First-principles data

Formula  Symmetry  System  Theory  Remark  Result  measured
In6Se5S  -  sheet, -1.2% biaxial strain in its plane  HSE06@PBE  -  calculated direct gap Eg,dir 2.770 eV  -
trigonal ordered Mg₀.₅Zn₀.₅O  P3m1, trigonal  10 GPa  DFT-PBE  -  unit-cell parameter a 3.207 Å; cell length c 10.26 Å; calculated density 4.420 g/cm3; mean NN distance 1.948 Å; distance from oxygen to the closest atom in its first coordination shell 1.937 Å; largest O–ligand distance in the first coordination shell 1.968 Å  -
orthorhombic HfP₂S₆  Fdd2, orthorhombic  (001) in-plane biaxial strain of +1%, no out-of-plane cell relaxation  TPSS  doubtful  electron effective mass 1.73 m_e  -
hexagonal SiO₂  P6₃22, hexagonal  (112̄0) biaxial strain, ε = -1.5%  DFT-PBE  doubtful: the cell may not be fully relaxed  electron effective mass 0.56 m_e  SiO2 (amorphous): electron mass = 0.5 m_e (film, tunnelling effective mass, thermally grown thin oxide, Fowler-Nordheim tunnelling)
trigonal GaIn₂PAs₂  P3m1, trigonal  -  DFT (r2SCAN)  -  calculated bandgap energy 0.41 eV  -
BaPbTi2O6  Pmm2  +3% biaxial strain in the (100) plane  AM05  doubtful: it relaxed to a cell whose proportions differ from the given one's by over 8%  strain energy per atom 9.918 meV per atom; mean in-plane stress σ∥ (positive = tensile) 4.015 GPa  -
TiMoSe4  P-6m2  at 6 GPa  r2SCAN+rVV10  -  DOS at the Fermi level 0.252 states/eV per atom  -
rhombohedral ScAlGa₂N₄  R3m, rhombohedral  -  PET-MAD-S 1.6 (machine-learned potential)  -  V/N 9.6 Å3/atom  -
BiScO3  P3m1  -  hybrid DFT (HSE06)  -  calculated direct gap Eg,dir 2.425 eV  -
tetragonal Ca₂LaSiP  P4mm, tetragonal  -  PBEsol+D3(BJ)  -  calculated bandgap energy 0.00 eV  -
rhombohedral InGaAsSb  R3m, rhombohedral  -  DFT (LDA)  -  formation energy per atom -0.18 eV/atom  -
wurtzite InSb  P6₃mc, hexagonal  -  PET-OMat-S+D3(BJ) (machine-learned potential)  -  lowest zone-center optical phonon frequency (negative if imaginary) 19.64 cm-1  -
Ba2RuVO6  P4/mmm  +1% uniaxial strain along [110]  DFT-PBE  -  unit-cell parameter a 4.055 Å; cell length c 7.867 Å; calculated density 6.709 g/cm3; mean NN distance 2.139 Å; distance from vanadium to the closest atom in its first coordination shell 1.872 Å; largest V–ligand distance in the first coordination shell 2.028 Å  -
monoclinic Ag₂PdSn  Pm, monoclinic  -  DFT-PBE  -  V/N 18.3 Å3/atom  -
rhombohedral NaAgClBr  R3m, rhombohedral  (0001) in-plane biaxial strain of +1.5%, no out-of-plane cell relaxation  DFT-PBEsol  without LO-TO splitting  highest optical phonon frequency at Γ 157 cm-1  -
rhombohedral Hf₂RuNb₂N₅  R3m, rhombohedral  -  PET-OMat-S (machine-learned potential)  without LO-TO splitting  highest optical phonon frequency at Γ 611 cm-1  -